Calculated properties

compound	symmetry	system	functional	remark	result
neptunium monosulfide	Pm3̄m	neutral S vacancy, 32-atom supercell, Np-rich conditions	DFT (r2SCAN)	doubtful: it includes the strain energy of another functional's geometry	ΔEf 0.47 eV
InAl₅Sb₆	Pm	Sb-site Sn (site 3 of 6), Sn doping level: 16.7%	DFT (r2SCAN)	-	cell length a 7.689 angstrom; unit-cell edge length b 4.374 angstrom; cell parameter along the c axis 10.88 angstrom; average distance from the dopant site to its 4 nearest neighbors 2.713 angstrom; relative variation of the volume per atom 0.247 %
Mg₅Zn₂O₇	Immm	Mg-site Ca (site 1 of 3), Ca doping level: 10%	hybrid DFT (HSE06)	-	calculated max. energy gap near EF 4.719 eV; calculated energy gap between occupied and unoccupied states 4.719 eV
ordered MgSe₀.₅Te₀.₅(110) surface	I4̄2d	t_film = 17.5 Å	r2SCAN+D4	-	VBM depth below vacuum 6.19 eV
Y2GaTe	C2/c	Al substituting for Ga, 1 in 10	r2SCAN+SOC	-	density of states N(E) averaged over approximately EF ± 0.4 eV 0.546 states/eV per atom
PdAl₂	Fm3̄m	Pd-site Co, substitution level 1/8	AM05	doubtful: it includes the strain energy of another functional's geometry	ΔE_sub 0.82 eV
BaCaAuO₂Cl	P2/m	-	hybrid DFT (HSE06)	-	ρ_calc 5.416 g/cm^3; average nearest-neighbor distance 2.324 angstrom; cell length a 7.061 angstrom; unit-cell edge length b 4.005 angstrom; cell parameter along the c axis 9.856 angstrom; β angle of the conventional unit cell 103.6 °
Ti₃IrRh₂	P4/mmm	Ti-site Mg (next to 4 Ir, 4 Rh and 4 Ti), substitution level 1/12	DFT (r2SCAN)	-	density of states N(E) averaged over approximately EF ± 0.4 eV 0.878 states/eV per atom